compound, space group, system, theory, Debye temperature from elastic constants [K]
MnCd4S4Se, #82, spins ferromagnetic, PBEsol, 215.3
L12 Mn3Ge, -, -, r2SCAN, 456.2